Computed values

## hydroxylated α-cristobalite SiO2(101) (single silanols, 4.9 OH/nm²), band of the Si-O stretch of OH bonded to Si (mixed with the motion of the slab's own bonds; the higher in wavenumber of 2 such; one mode per cell) at the reacting site after the step O-H* + SiMe2(NMe2)2 → O-SiMe2(NMe2)* + HNMe2, cell covering 1.6 square nanometres
r²SCAN+rVV10 results
remark: not checked against measurements; the product may have lower forms
IIR per cell (E ⊥ surface): 79 km/mol

## Si(100)-(2×1), with one H on each dimer atom, band of the C-C stretch of CH3 bonded to C (mixed with the wag of CH2 bonded to C and Si; one mode per cell) at the reacting site after the step Si-H* + Si(nPr)Cl3 → Si-Si(nPr)Cl2* + HCl, 1.2 nm² cell
PBEsol results
remark: not checked against measurements; the product may have lower forms
IIR per cell (E ⊥ surface): 0.0 km/mol